Computed values

Formula & Space group & Case & Theory & Remark & Result \\
\hline
MgAu14Al & P4/mmm & Pt_Au center (site 4 of 5), substituted fraction x = 1/28 & DFT-HSE06 & - & density of states within about 0.4 eV of the Fermi energy 0.275 states/eV per atom \\
Hf2Ti3VN6 & Pm & O substituting for N (next to 2 Hf, 2 Ti and 2 V), 1 in 12 & DFT-PBEsol & doubtful: two programs disagree under PBEsol & density of states within about 0.4 eV of the Fermi energy 0.469 states/eV per atom; total spin magnetic moment of the cell 0.228 μ_B; maximum local spin moment 1.012 μ_B \\
IrPtGe & F-43m & Pd_Pt center, substituted fraction x = 1/8 & r2SCAN+SOC & - & density of states within about 0.4 eV of the Fermi energy 0.351 states/eV per atom \\
Nb4InC2P & P-6m2 & S_P center, substituted fraction x = 1/4 & DFT-PBEsol & - & density of states within about 0.4 eV of the Fermi energy 0.407 states/eV per atom \\
TiRuAl5 & P4/mmm & - & DFT-PBEsol & - & density of states within about 0.4 eV of the Fermi energy 0.436 states/eV per atom \\
La2Cu3AuAs4 & C222 & Mn_Cu center (4-fold site), substituted fraction x = 1/9 & DFT-r2SCAN & - & density of states within about 0.4 eV of the Fermi energy 0.277 states/eV per atom; spin polarization near EF -21.66 %; total spin magnetic moment of the cell 4.436 μ_B; maximum local spin moment 4.089 μ_B \\
RuCoGaGe & F-43m & Si_Ga center, substituted fraction x = 1/8 & AM05 & - & density of states within about 0.4 eV of the Fermi energy 0.534 states/eV per atom \\
Ca3MgPd8 & P1 & V_Ca^{0} center (next to 3 Ca, 1 Mg and 12 Pd), 36-atom host supercell & MS0 & - & density of states within about 0.4 eV of the Fermi energy 0.519 states/eV per atom \\
NbW2Mo & F-43m & Ti_W center (next to 4 Mo and 4 W), substituted fraction x = 1/16 & DFT-PBEsol & - & density of states within about 0.4 eV of the Fermi energy 0.519 states/eV per atom \\
Ti2TaGe2 & P4/mbm & - & DFT-r2SCAN & - & density of states within about 0.4 eV of the Fermi energy 0.457 states/eV per atom \\
GeSiC & P-3m1 & V_C^{0} center, 24-atom host supercell & vdW-DF-cx & - & density of states within about 0.4 eV of the Fermi energy 0.167 states/eV per atom \\
PtPdTe3Se & - & 2D form & rVV10 & - & density of states within about 0.4 eV of the Fermi energy 0.511 states/eV per atom \\
LaPtGaN & P4/nmm & V_Pt^{0} center, 32-atom host supercell & DFT-r2SCAN & - & density of states within about 0.4 eV of the Fermi energy 0.325 states/eV per atom \\
CrNbCN & P4/mmm & - & r2SCAN+rVV10 & - & density of states within about 0.4 eV of the Fermi energy 0.340 states/eV per atom; maximum local spin moment 2.608 μ_B \\
Y4ZnSe3 & I4/mmm & P_Se center (site 1 of 2), substituted fraction x = 1/12 & r2SCAN+D3(BJ) & - & density of states within about 0.4 eV of the Fermi energy 0.475 states/eV per atom \\
Hf3Rh2In3 & P31m & Rh_Hf^{0} center, 48-atom host supercell & r2SCAN+SOC & - & density of states within about 0.4 eV of the Fermi energy 0.437 states/eV per atom \\
RuPt2Al4 & R-3m & - & HISS & - & density of states within about 0.4 eV of the Fermi energy 0.217 states/eV per atom \\
Ti2NbSn & Fm-3m & Ti_Sn^{0} center, 32-atom host supercell & DFT-HSE06 & - & density of states within about 0.4 eV of the Fermi energy 0.683 states/eV per atom \\
Fe8Co5Ni3 & P4mm & - & WC & - & density of states within about 0.4 eV of the Fermi energy 1.036 states/eV per atom; spin polarization near EF -70.66 %; maximum local spin moment 2.792 μ_B \\
Ir7Zn & Fm-3m & V_Zn^{0} center, 32-atom host supercell & r2SCAN+SOC & - & density of states within about 0.4 eV of the Fermi energy 0.849 states/eV per atom \\
Ge2Si3C2 & Cm & - & DFT (LDA) & - & density of states within about 0.4 eV of the Fermi energy 0.142 states/eV per atom \\
4Ha-NbSe2 & - & Cl_Se center (site 1 of 4), substituted fraction x = 1/24 & DFT (LDA) & - & density of states within about 0.4 eV of the Fermi energy 0.738 states/eV per atom \\
Rh7Sn & Fm-3m & Pb_Sn center, substituted fraction x = 1/4 & DFT-HSE06 & - & density of states within about 0.4 eV of the Fermi energy 0.739 states/eV per atom \\
Nb2S & P4/nmm & - & MS-PBEl & - & density of states within about 0.4 eV of the Fermi energy 0.567 states/eV per atom \\